Simulation summary

Within DFT (r2SCAN), La4Pd12Ag in Im-3m, No. 229 is found to have an elastic stiffness constant C11 of 153 GPa, an elastic stiffness constant C12 of 98.4 GPa and an elastic stiffness constant C44 of 24.0 GPa.

RaGeTeO6 in P-6c2, No. 188 was studied in DFT (r2SCAN), where its shortest Ge–O distance equals 1.91 Å, its shortest Te–O distance equals 1.94 Å and its shortest Ra–O distance equals 2.77 Å.

Within r²SCAN+rVV10, Ba3Si2N2 in P21/m is found to have an avg. Bader vol. (Ba) of 28.1 Å³, an avg. Bader vol. (Si) of 27.1 Å³ and an avg. Bader vol. (N) of 18.6 Å³.

Within DFT (r2SCAN), Ti2Ga3Al3 in Pmmm is found to have a L* value of 75, a CIE 1976 a* coordinate of -4, a b* of -1 and a CIE 1976 a,b chroma of 4.

Ba2Pt2In in Immm was studied in DFT (r2SCAN), where its ε″ (interband, 3 eV) equals 7.6 and its ε″ (interband, 5 eV) equals 5.6.

Within DFT (r2SCAN), Ag2TeO4 in Fddd, No. 70 is found to have a volume of 15.4 A^3/atom.

TaFeP in Pnma, No. 62 was studied in DFT (r2SCAN) (remark: metallic, and in good metals electrons carry most of the heat), where its electronic contribution to the thermal conductivity at 300 K (Wiedemann–Franz law) equals 16 W/(m K), its B/G ratio equals 1.80, its longitudinal acoustic velocity equals 6.45 km s⁻¹, its S-wave velocity VS equals 3.65 km s⁻¹, its mean acoustic wave velocity equals 4.05 km s⁻¹, its Debye characteristic temperature equals 521 K and its minimum lattice thermal conductivity equals 1.4 W/(m K).

PtInGa in Pnma, No. 62 was studied in DFT (r2SCAN), where its reflectance trough wavelength equals 440 nm and its reflectivity at the dip wavelength equals 37 %.